DFT results

compound, case, theory, remark, result
"NiCl2* + H* → NiCl* + HCl* step on the (110) surface of NiAl, Al/Ni-terminated and precovered with 12.8 H per nm²", surface cell area 0.94 nm², optB88-vdW//rev-vdW-DF2, "this method puts whole depositions too far uphill; the layer rearranges into a higher form than its reference, and a lower one may exist", "energy change of the surface reaction, each species adsorbed on its own 0.87 eV"
CdTe, "substitutional zirconium impurity at the cadmium site, charge +2, atom: Cd with 4 Te at 2.81 to 2.98 Å, 4.7 Å from the defect", r²SCAN ΔSCF, "such values missed their lab check, which had only other elements", Cd 3d core-level shift (CLS) referenced to the ideal bulk crystal 0.57 eV; initial-state term of ΔE_B(Cd 3d) (defective minus perfect crystal) 0.58 eV; final-state term of the Cd 3d CLS (referenced to the defect-free bulk) -0.01 eV
"OH/H-terminated AlN(10-10) (one OH on each surface Al, one H on each surface N)", "band of the Al-O stretch of O bonded to Al and Hf (mixed with the Hf-O stretch of O bonded to Al and Hf; one mode per cell) at the reacting site after the step O-H* + HfCl4 → O-HfCl3* + HCl, cell area 0.9 nm²", HSE06-D3(BJ), the product may have lower forms, avg. bond length (stretching bonds) 1.725 Å
transition state for conversion of Ta(CH3)3(OH)Cl and H2O into Ta(CH3)3(OH)2 and HCl by homogeneous vapor-phase protonolysis, reaction path with 2S+1 = 1, ωB97X-D3(BJ), -, incipient H–Cl bond distance 1.52 Å; MBO(H···Cl) for the bond being formed 0.57
"Mg_n (n = 3) on O-precovered Ru(0001) (¼ ML O in hcp hollows, 2×2 periodicity)", -, r²SCAN+rVV10, "the slab's magnetism may be an artefact; this method missed its lab check; reactions weren't searched for, so a lower one may exist", relative energy of the surface-bond-cleaving geometry versus the lowest-lying intact geometry -2.05 eV
amorphous indium gallium oxide with an atomic In:Ga ratio of 3:1, "O atom (bonded to 3 In; 3.07 Å from the defect) at an O vacancy with one H 3.7 Å away (charge -1; as H on metal; the missing O was bonded to 2 In and 1 Ga; the metals nearest to the vacant site are In at 2.0 Å, In at 2.0 Å, In at 3.4 Å, In at 3.4 Å and In at 3.5 Å)", LAK on r²SCAN geometries, "such values missed their lab check; a learned potential made the glass; metals trap two of the electrons, and in HSE06 such forms are almost never as stable as charge +1", oxygen-17 quadrupolar coupling C_Q 5.07 MHz
the transition state of the gas-phase ligand exchange Co(CH2CHCH2)(CO)3 + BCl3 → CoCl(CO)3 + BCl2CH2CHCH2, "singlet path, step 2 of 2", ωB97X-V, -, B–C separation for the bond created by the reaction 1.57 Å; Mayer bond index of the B-C bond that the reaction creates 1.15
product complex of the gas-phase protolysis MgCp2 + HCOOH → Mg(HCOO)Cp + CpH, singlet state, ωB97X-D3(BJ), -, S − S(separated reactants) at 298 K and 1 bar -138.5 J/(mol K); Σq_Hirshfeld (atoms of reactant 1) 0.31 e
Au_2 cluster on the clean RuAl(110) surface, unreacted on the surface, r²SCAN+rVV10, this method missed its lab check; the program warned about an electronic state; the slab's magnetism may be an artefact, energy of the heaped or upright form relative to the flat-lying form 1.75 eV
alpha-quartz SiO2, "sulfur–tin complex (S_O–Sn_Si), charge +3, spin 1/2, about C1 symmetry, nucleus: S with 2 O at 1.55 Å, part of the defect and with the most spin", DFT-HSE06, the isotropic part lacks core polarization, isotropic component of the sulfur-33 hyperfine interaction 45.0 MHz; dipolar part T of the ³³S hyperfine tensor (A∥ = A_iso + 2T) 82.8 MHz
B–N bond cleavage in B(NH2)2–NHB(NH2)2 (cluster model of BN) by aqueous acid hydrolysis with H3O⁺, "3 extra explicit H2O, [etchant] = 1 M, associative pathway", ωB97M-V/SMD//B3LYP-D4, "this method missed its lab check; probably overstates the barrier, as another protonated group would leave first", "overall free-energy barrier ΔG‡ (25 °C, largest climb from the reactants or any earlier minimum) 50.2 kJ/mol; log10 of the per-bond transition state theory rate in s⁻¹ at 25 °C in 1 M etchant 4.0"
β-Si3N4, "substitutional technetium impurity at the silicon site, charge +1, spin 1, about Cs symmetry, nucleus: Si with 4 N at 1.72 to 1.73 Å, 3.0 Å from the atom with the most spin, mean of 2 alike", DFT-HSE06, -, atomic spin population (Voronoi partitioning) 0.011 electrons; spin-up minus spin-down s occupation in the atom's PAW sphere 0.002 electrons; N_p↑ − N_p↓ in the atom's PAW sphere 0.005 electrons; integrated d spin density inside the atomic PAW sphere 0.003 electrons